{"formula": "C32H26CoF6N4O6", "sg": "P-1, no. 2", "xc": "r2SCAN+rVV10 shifted to the HSE06 gap", "refractive index n (λ → ∞)": 1.72, "ion-clamped dielectric constant": 2.97, "index of refraction at 589 nm": 1.77, "optical birefringence (λ → ∞)": 0.297, "birefringence value (Δn) at λ = 589 nm": 0.342, "νd": 22}
{"formula": "α-WB", "sg": "I41/amd", "xc": "DFT-r2SCAN", "partial DOS of W 5d states at EF per eV and W atom": 0.47, "partial DOS of B 2p states at EF per eV and B atom": 0.070}
{"formula": "Rb2NbI6", "sg": "C2/m", "xc": "r2SCAN+rVV10", "electric field gradient (EFG) Vzz at rubidium nuclei [×10²¹ V/m²]": -1.10, "asymmetry parameter η of the Rb EFG tensor": 0.17, "magnitude of the Rb quadrupole coupling constant [MHz]": 3.54, "highest Rb NQR frequency [MHz]": 1.78, "electric field gradient (EFG) Vzz at niobium nuclei [×10²¹ V/m²]": 10.8, "asymmetry parameter η of the Nb EFG tensor": 0.09}
{"formula": "zirconium bismuth phosphide (Zr2BiP)", "sg": "R3m, no. 160", "xc": "DFT-r2SCAN", "density of states at the Fermi energy including spin-orbit interaction [per eV per atom]": 0.08}